Calculated properties

[r2SCAN] BiCd2O2(AsO4) in Cmc21: net moment = 0.00 μB per atom
[r2SCAN] Mg2Cd in I4/mmm: energy of formation = -0.06 eV per atom
[r2SCAN] SnSiO4 in I4_1/amd: density = 5.52 g/cm³, energy above competing phases = 147 meV/atom, cohesive energy = 5.51 eV/atom
[derived from perturbation theory for the dielectric response (r2SCAN)] YTeBr in Pmmn: difference between the two largest principal indices = 0.200
[r2SCAN+rVV10] CaBiO2Br in C2/m: energy of formation = -2.16 eV per atom
[r2SCAN] NaAgBi2S4 in R-3m: energy of formation = -0.60 eV per atom
[PBEsol] Pt4CdInSi in P4/mmm: energy of formation = -0.51 eV per atom
[HSE06] LiAlBr4 in P21/m: computed least direct gap = 5.85 eV
[linear response in PBEsol] CrB-type WB: electron-phonon coupling λ = 0.67
[vdW-DF3-opt2] Zr3CCl4 in P3m1: computed band gap = 0.00 eV
[r2SCAN+rVV10] Tl2BeCl4 in Pnma: net moment = 0.00 μB per atom
[PBEsol] PaP in Fm-3m: logarithmic mean energy of the phonons that couple = 13.4 meV, product of λ and the phonons' mean square energy = 28 meV²
[PBEsol] Pt4Al5Si3 in P-42m: density = 8.41 g/cm³, states at Fermi level = 0.35 per eV per atom
[r2SCAN] Ag44O15 in P-42m: net moment = 0.00 μB per atom
[PBEsol] TaGa4 in Im-3m: net moment = 0.00 μB per atom
[HSE06] HfZrO4 in P2_12_12: computed band gap = 6.08 eV
[r2SCAN] Tc2C in P-31m: density = 9.86 g/cm³, energy above competing phases = 172 meV/atom, cohesive energy = 6.62 eV/atom, states at Fermi level = 0.80 per eV per atom
[BEEF-vdW] Lu2ScOsC4 in Immm: volume = 12.6 Å³ per atom
[r2SCAN, harmonic] Li10Sc3TeBr17 in I-4c2: lowest optical phonon at Γ (negative if imaginary) by r2SCAN = 33 cm⁻¹, highest phonon at Γ without the LO shift by r2SCAN = 345 cm⁻¹, most imaginary phonon (negative, or 0 if there is none) by r2SCAN = 0 cm⁻¹, top of the phonon spectrum by r2SCAN = 345 cm⁻¹, mean phonon frequency by r2SCAN = 141 cm⁻¹, ratio of the lowest phonon gap's upper edge to its lower (1 if there is no gap) by r2SCAN = 1
[r2SCAN] Na2Ca(CO3)2 in P1: density = 2.60 g/cm³, cohesive energy = 5.42 eV/atom [experimental value: Na2Ca(CO3)2 (zemkorite): density = 2.46 g/cm³ (natural, K-bearing)]
[r2SCAN+rVV10] InAlS2 in I4/mcm: energy of formation = -1.01 eV per atom
[r2SCAN] monoclinic Zn3(BO3)2: holes' distance to the next band at their edge = 0.13 eV, electrons' least distance to the next band, among the states near their edge = 1.19 eV, holes' least distance to the next band, among the states near their edge = 0.05 eV, distance from the electrons' edge to the other spin's = 0.00 eV, distance from the holes' edge to the other spin's = 0.00 eV
[r2SCAN, averaged at 300 K] NaTi2N3 in Cmcm: mean hole mass = 0.19 mₑ
[HSE06] Ca3In2N4 in Pnnm: energy of formation = -0.44 eV per atom